Computed values

Task: estimate the DFT-r2SCAN result for TaNb₂C₂ (tantalum niobium carbide) [#166].
Answer: magnetization M 0.00 μB per atom

Experiment gives Zr3N4 (I-43d) a band gap of 1.6 eV (cubic Th3P4 type, direct; spectroscopy combined with theory, soft X-ray spectroscopy) and a density of 7.15 g/cm³ (cubic (c-Zr3N4)).
Q: What does DFT-HSE06 give for c-zirconium(IV) nitride [#220]?
A: The computed smallest direct band-gap energy E_g,dir is 1.56 eV, the theoretical density is 7.16 g cm⁻³ and the formation energy ΔE_cp relative to the most competing phases is 58 meV per atom.

Q: What does DFT-r2SCAN give for a (061) slab of Fe₂GaB₂ (iron gallium boride) [#65]?
A: The workfunction is 4.74 eV.

Task: estimate the r2SCAN+rVV10 result for ordered In₀.₅Ga₀.₅Te [#160].
Answer: K_0 24 GPa

Task: estimate the a learned potential, on slabs that it relaxed and DFT didn't result for Li4TaCu3P4 [P-43m].
Answer: ⟨γ⟩_Wulff (MLIP-relaxed slabs, not DFT-relaxed) 1.05 J/m^2, relative area of the predominant {hkl} family on the equilibrium crystal shape (ECS), from MLIP-optimized slabs without DFT reoptimization 72 %, equilibrium morphology flatness from MLFF-optimised slabs without DFT re-optimisation 1, elongation of the equilibrium crystal shape from slabs relaxed with a machine-learned potential rather than DFT 1 and sphericity of the equilibrium crystal shape from slabs relaxed with a machine-learning potential rather than DFT 0.92

Task: estimate the DFT-r2SCAN result for Lu₅MgAl₅SiO₁₈ [#4].
Answer: computed energy band gap 6.66 eV

Task: estimate the DFT-r2SCAN result for CsBa₂Ta₂O₆(BO₃) [#113].
Answer: cell volume per atom 15.8 Å³ per atom

Q: What does r2SCAN+U give for GdBi₂₃Cu₈O₄₈ (gadolinium bismuth copper oxide) [#5]?
A: The computed energy band gap is 0.74 eV.

Task: estimate the DFT (LDA) result for Sc2Zr17Cu6Ga3Si25S4 [Amm2].
Answer: cell volume per atom 15.8 Å³ per atom

Q: What does DFT-HSE06 give for inverse spinel magnesium orthostannate [#74]?
A: The cell volume per atom is 11.5 Å³ per atom.

Task: estimate the DFT-HSE06 result for Ac₃AsS₃ [#161].
Answer: computed smallest direct band-gap energy E_g,dir 1.77 eV and computed E_g^SOC 1.68 eV

Q: What does PET-MAD, on structures that it relaxed and DFT didn't give for a (001) slab of CoSc₅S₄ (cobalt scandium sulfide) [#87] (remark: on (001), N next to Co and Sc, H to Co)?
A: The energy barrier for NH₃(ads) dissociation from a machine learning force field (MLFF), with structures optimised by the same model is 0.46 eV and the NH₃ dissociation TS energy from a machine-learning potential on structures it optimized is -0.45 eV.